Formula, Symmetry, Case, Method, Remark, Result
AuGaSe2, P42/m, "arsenic on the selenium site (As_Se), 1 in 16", PBEsol, doubtful: it relaxed to a cell whose proportions differ from the given one's by over 8%, ΔE_sub 1.8 eV
(100)-oriented Ag2CuInS4 surface, I-4, 8.4 Å film, HSEsol, -, theoretical bandgap energy 0.0 eV
HfTe3, P21/m, "zirconium on the hafnium site (Zr_Hf), 1 in 8", r²SCAN, -, D(E) averaged from about 0.4 eV below to about 0.4 eV above E_F 0.296 states/eV per atom
ordered SrGa1.5Al2.5, C222, "nickel on the aluminum site (Ni_Al) (site 2 of 4), 1 in 15", r²SCAN, -, D(E) averaged from about 0.4 eV below to about 0.4 eV above E_F 0.237 states/eV per atom